Calculated properties

AuCu3-type UGe3, neutral vacant uranium site, at the U-rich extreme by DFT (r2SCAN) => unrelaxed defect formation energy 3.25 eV, Δμ_tot 1.9 μB
ordered Ga0.25Al0.75N (Pmn2_1), (110) slab, outermost layer GaN, subsurface AlN by DFT (r2SCAN) => height of occupied surface states above the valence-band maximum (VBM) 0.22 eV, energy of the lowest unoccupied surface state below the CBM 0.65 eV, direction-averaged surface stress (tensile positive) -1.1 N/m
laurionite-type lead hydroxyiodide, fluorine on the oxygen site, in equilibrium with the host's decomposition products by r²SCAN with HSE06 band edges => defect formation energy E^f for a mid-gap Fermi level 1.66 eV
SrSi7P10 (P1), arsenic on the silicon site, 1a site at x = 0.42, y = 0.3, z = 0.74, growth conditions giving the lowest defect formation energy by r²SCAN with HSE06 band edges => defect formation energy at the valence band maximum (q = +1) 0.23 eV, defect formation energy at the valence band maximum (q = 0) 1.39 eV
Ca3Ti2O7 (I4/mmm), (100) slab, outermost layer Ca3Ti2O7, subsurface Ca3Ti2O7, from the bulk band edges by hybrid DFT (HSE06) => IP 5.77 eV
Ba3ZnON2 (P4/mmm), O on N's site by r²SCAN with HSE06 band edges (remark: further charges may be stable) => (0/+1) level relative to the valence band maximum 1.29 eV, (0/+1) level's depth below the conduction band minimum 0.00 eV
MgHgSi2P4 (I-4), vacant silicon site, 2d position, fractional coordinates 0, 0.5, 0.75 by hybrid DFT (HSE06) (remark: further charges may be stable) => (0/+2) level relative to the valence band maximum 0.89 eV, (0/+2) level's depth below the conduction band minimum 1.31 eV, (−1/0) level relative to the valence band maximum 1.71 eV, (−1/0) level's depth below the conduction band minimum 0.49 eV, (−2/−1) level relative to the valence band maximum 1.94 eV, (−2/−1) level's depth below the conduction band minimum 0.25 eV
CaRh0.25V0.75O3 (Pnma), random alloy by r²SCAN+U => cell volume per atom 10.9 Å3/atom
alpha-silicon nitride (P31c), oxygen on the nitrogen site, 6c (0.0, 0.69, 0.04) by hybrid DFT (HSE06) => (−1/+1) level relative to the valence band maximum 4.12 eV, (−1/+1) level's depth below the conduction band minimum 2.01 eV
BaMo3O10 (barium trimolybdate) (P2_1/c), fluorine on the oxygen site, 4e site at (0.43, 0.64, 0.92), most favorable growth conditions for the defect by r²SCAN with HSE06 band edges (remark: further charges may be stable) => defect formation energy at the valence band maximum (q = +1) -2.53 eV
SrZnO2 (strontium zinc oxide) (Pnma), lithium on the zinc site by r²SCAN with HSE06 band edges (remark: further charges may be stable) => emission FWHM at 300 K for electron capture in charge state 0 0.52 eV
BiB3O6 (Pca21), Si on B's site, site 4a at 0.07 0.67 0.55 by r²SCAN with HSE06 band edges (remark: further charges may be stable) => (0/+1) level relative to the valence band maximum 4.55 eV, (0/+1) level's depth below the conduction band minimum 0.82 eV
B6O (R-3m), B vacancy, site 18h at 0.16 0.84 0.14, in the growth that favours it most by r²SCAN with HSE06 band edges => defect formation energy E^f for a mid-gap Fermi level 4.72 eV
RbY3F10 (Fm-3m), (111) slab, outermost layer 3 F, subsurface 3 F and RbY3, from the bulk band edges by hybrid DFT (HSE06) => E_vac − E_CBM 0.59 eV
Rb2In3 (I4/mmm), (110) surface, ending in Rb over In, from the bulk band edges by DFT (r2SCAN) => IP 2.17 eV
CsAgF3 (I4/mcm), (101) slab, outermost layer half a layer of CsF, subsurface F by DFT (r2SCAN) => E_surf 0.47 J/m²
LaCuS2 (P2_1/c), vacant copper site, Δμ at the growth limit of lowest defect ΔH_f by r²SCAN with HSE06 band edges (remark: further charges may be stable) => defect formation energy at the valence band maximum (q = -1) 0.83 eV
CaFe3O(PO4)3 (P2_1/m), (001) slab, outermost layer O, subsurface 3 O and, on the other side, outermost layer O, subsurface O and P by r²SCAN+U => surface energy averaged over both terminations 0.82 J/m², height of occupied surface states above the valence-band maximum (VBM) 0.72 eV, isotropic part of the mean tensile surface stress 2.4 N/m
SrSeO3 (strontium selenite) (Pnma), (010) slab, outermost layer O, subsurface SrSeO, from the bulk band edges by hybrid DFT (HSE06) => IP 7.31 eV
Sr(OH)2 (strontium hydroxide) (Pnma), vacant strontium site by r²SCAN with HSE06 band edges (remark: further charges may be stable) => ZPL (e⁻ capture at q = -1) 3.38 eV, d_FC (electron capture, initial charge state -1) 1.69 eV, mean phonon energy ħω for electron capture at q = -1 94 meV, classical barrier for nonradiative electron capture in the -1 charge state 0.42 eV, luminescence band maximum for radiative capture of an electron by the defect with charge -1 1.69 eV, emission FWHM at 300 K for electron capture in charge state -1 0.96 eV
RhH (Fm-3m), (111) surface, ending in Rh over H by DFT (r2SCAN) => work function Φ 4.94 eV
hexagonal lithium phosphide, zinc on the lithium site, on the 2b lattice site at 0, 0, 0.25 by r²SCAN with HSE06 band edges => (0/+1) level relative to the valence band maximum 1.27 eV, (0/+1) level's depth below the conduction band minimum 0.04 eV
Hf2TiS6 (C2/m), hafnium interstitial by hybrid DFT (HSE06) (remark: further charges may be stable) => (+3/+4) level relative to the valence band maximum 1.23 eV, (+3/+4) level's depth below the conduction band minimum 0.08 eV, (+2/+3) level relative to the valence band maximum 1.26 eV, (+2/+3) level's depth below the conduction band minimum 0.04 eV, (+1/+2) level relative to the valence band maximum 1.29 eV, (+1/+2) level's depth below the conduction band minimum 0.02 eV
Zr5Ge0.75Pt2.25 (P6_3/mcm), random alloy by DFT (r2SCAN) => mean nearest-neighbour Zr–Ge distance 2.89 Å, mean nearest-neighbour Zr–Pt distance 2.90 Å, mean nearest-neighbour Ge–Ge distance 3.36 Å, mean nearest-neighbour Ge–Pt distance 3.42 Å, mean nearest-neighbour Pt–Pt distance 3.16 Å
Hf6C5 (C2/m), (010) surface, ending in half a plane of Hf2C over Hf2C2 by DFT (r2SCAN) => direction-averaged surface stress (tensile positive) 0.3 N/m
Mg2CrIr5B2 (P4/mbm), (110) slab, outermost layer half a layer of Cr, subsurface MgIr2 by DFT (r2SCAN) => E_surf 2.21 J/m²
L12 Cu3Ag (Pm-3m), dilute Si solute by DFT (r2SCAN) (remark: it replaces Ag) => enthalpy of dissolution per solute atom at saturation -0.06 eV, volume change of the host lattice -5.0 Å³ per solute atom
EuC2 (I4/mmm), (001) surface, ending in C over Eu by DFT (r2SCAN) => work function Φ 4.08 eV
P2Te2O9 (Cc), carbon on the oxygen site, site 4a: 0.07 0.09 0.17 by r²SCAN with HSE06 band edges (remark: further charges may be stable) => (−1/0) level relative to the valence band maximum 2.52 eV, (−1/0) level's depth below the conduction band minimum 2.55 eV, (−2/−1) level relative to the valence band maximum 2.71 eV, (−2/−1) level's depth below the conduction band minimum 2.36 eV
Bi2Mg4O9 (P-3c1), vacant magnesium site, site 4d, (x, y, z) = (1/3, 2/3, 0.31), μ_i set by the compound's decomposition phases by r²SCAN with HSE06 band edges (remark: further charges may be stable) => defect formation energy E^f for a mid-gap Fermi level 3.76 eV
wurtzite GaN (P63mc), W on Ga's site by hybrid DFT (HSE06) (remark: further charges may be stable) => ZPL (e⁻ capture at q = +3) 1.76 eV, d_FC (electron capture, initial charge state +3) 0.59 eV, mean phonon energy ħω for electron capture at q = +3 92 meV, lower bound on the electron–phonon coupling strength (Huang–Rhys S) for electron capture at defect charge +3 6.4, classical barrier for nonradiative electron capture in the +3 charge state 0.58 eV, luminescence band maximum for radiative capture of an electron by the defect with charge +3 1.17 eV
Ca5Al2Bi6 (Pbam), (010) slab, outermost layer Ca, subsurface Bi by r²SCAN+rVV10 => work function Φ 2.50 eV